Computed values

compound	case	functional	remark	result
GaN(10-10) surface without adsorbates	reaction Sc (adatom) + Ga (top layer) → Sc (top layer) + Ga (adatom) (incorporation of an adatom), lateral cell area of 1.32 nm²	HSE06-D3(BJ)//r2SCAN+rVV10	not checked against measurements	energy of incorporation, negative when favorable -1.75 eV
bare Si(001)-(2×1) surface, biaxial strain +1.5%	reaction As (adatom) + Si (top layer) → As (top layer) + Si (adatom) (incorporation of an adatom), lateral cell area of 2.44 nm²	rev-vdW-DF2//r2SCAN+rVV10	not checked against measurements	energy of incorporation, negative when favorable -0.31 eV
clean Si(001)-2×1, strained by +3.0% in its plane	reaction Ge (adatom) + Si (top layer) → Ge (top layer) + Si (adatom) (incorporation of an adatom), 2.51 nm² cell	rev-vdW-DF2//r2SCAN+rVV10	not checked against measurements; includes a change in the dimers' buckling and spins	energy of incorporation, negative when favorable -0.01 eV
clean antimony-terminated silicon (001) surface, 2×1	reaction Bi (adatom) + Sb (top layer) → Bi (top layer) + Sb (adatom) (incorporation of an adatom), lateral cell area of 2.36 nm²	r2SCAN+rVV10	not checked against measurements; includes a rearrangement of the surface	energy of incorporation, negative when favorable 0.21 eV
clean (110)-oriented GaP surface	reaction Si (adatom) + Ga (top layer) → Si (top layer) + Ga (adatom) (incorporation of an adatom), lateral cell size 1.25 nm²	rev-vdW-DF2//r2SCAN+rVV10	not checked against measurements	incorporation energy (negative if favourable) -1.07 eV